Ti4PTe5 in C2/m by r2SCAN -> absorptive part ε2 of the interband dielectric function averaged from 800 to 2500 nm 23
NaCl-type CeO by r2SCAN+U -> absorptive part ε2 of the interband dielectric function averaged from 800 to 2500 nm 18
tetragonal NbRuPtGa in I4̄m2 by r2SCAN -> absorptive part ε2 of the interband dielectric function averaged from 800 to 2500 nm 40
tetragonal LaScRhSi₂ in I4̄m2 by r2SCAN -> absorptive part ε2 of the interband dielectric function averaged from 800 to 2500 nm 22
orthorhombic NbSn₃ in Imm2 by r2SCAN -> absorptive part ε2 of the interband dielectric function averaged from 800 to 2500 nm 18
tetragonal La₂Rh₄AgSb₃ in P4̄m2 by r2SCAN -> absorptive part ε2 of the interband dielectric function averaged from 800 to 2500 nm 32
tetragonal Y₂NbIr₄Si₃ in P4̄m2 by r2SCAN -> absorptive part ε2 of the interband dielectric function averaged from 800 to 2500 nm 25
tetragonal Sr₂Pt₄CuP₃ in P4̄m2 by r2SCAN -> absorptive part ε2 of the interband dielectric function averaged from 800 to 2500 nm 18
monoclinic ZrPdSi in P2₁/m by r2SCAN -> absorptive part ε2 of the interband dielectric function averaged from 800 to 2500 nm 23
tetragonal MgGa₃ in I4/mmm by r2SCAN -> absorptive part ε2 of the interband dielectric function averaged from 800 to 2500 nm 74
monoclinic AuSe in C2/c by r2SCAN -> absorptive part ε2 of the interband dielectric function averaged from 800 to 2500 nm 8.2
orthorhombic Sr₂PdPtSn₄ in Amm2 by r2SCAN -> absorptive part ε2 of the interband dielectric function averaged from 800 to 2500 nm 20
orthorhombic NiPdRhS₄ in Imma by r2SCAN -> absorptive part ε2 of the interband dielectric function averaged from 800 to 2500 nm 26
tetragonal Sc₃MgCo₂ in P4/mmm by r2SCAN -> absorptive part ε2 of the interband dielectric function averaged from 800 to 2500 nm 22
orthorhombic ZrAgAu in Imm2 by r2SCAN -> absorptive part ε2 of the interband dielectric function averaged from 800 to 2500 nm 20
C15 KBi₂ by r2SCAN+rVV10 -> absorptive part ε2 of the interband dielectric function averaged from 800 to 2500 nm 38
monoclinic La₂Ni₃Si₂ in P2₁/c by r2SCAN -> absorptive part ε2 of the interband dielectric function averaged from 800 to 2500 nm 40
tetragonal La₂MgIr₄Sb₃ in P4̄m2 by r2SCAN -> absorptive part ε2 of the interband dielectric function averaged from 800 to 2500 nm 27
orthorhombic Y₃RhPt₂Ga₂Sn in Amm2 by r2SCAN -> absorptive part ε2 of the interband dielectric function averaged from 800 to 2500 nm 23
orthorhombic Pd₈AgAl₂ in Immm by r2SCAN -> absorptive part ε2 of the interband dielectric function averaged from 800 to 2500 nm 44
rhombohedral NiAu₃As₈ in R3̄ by r2SCAN -> absorptive part ε2 of the interband dielectric function averaged from 800 to 2500 nm 25
orthorhombic Ag₅Al in Pmmn by r2SCAN -> absorptive part ε2 of the interband dielectric function averaged from 800 to 2500 nm 23
tetragonal Pd₆CuSn in P4/mmm by r2SCAN -> absorptive part ε2 of the interband dielectric function averaged from 800 to 2500 nm 39
orthorhombic ZrTaP in Pnma by r2SCAN -> absorptive part ε2 of the interband dielectric function averaged from 800 to 2500 nm 37
orthorhombic BaSrAuGe₂Si in Fmmm by r2SCAN -> absorptive part ε2 of the interband dielectric function averaged from 800 to 2500 nm 19
tetragonal YHfNi in P4/nmm by r2SCAN -> absorptive part ε2 of the interband dielectric function averaged from 800 to 2500 nm 20
tetragonal LaScSn in P4/nmm by r2SCAN -> absorptive part ε2 of the interband dielectric function averaged from 800 to 2500 nm 15
hexagonal Pt in P6₃/mmc by r2SCAN -> absorptive part ε2 of the interband dielectric function averaged from 800 to 2500 nm 67
tetragonal HfIr₄Sn₆ in I4̄2m by r2SCAN -> absorptive part ε2 of the interband dielectric function averaged from 800 to 2500 nm 22
ScIr4Ga3 in P4/mmm by r2SCAN -> absorptive part ε2 of the interband dielectric function averaged from 800 to 2500 nm 28
rhombohedral Ba₂NiRhGa₆ in R3̄m by r2SCAN -> absorptive part ε2 of the interband dielectric function averaged from 800 to 2500 nm 39
tetragonal YNiAl₅ in P4/mmm by r2SCAN -> absorptive part ε2 of the interband dielectric function averaged from 800 to 2500 nm 19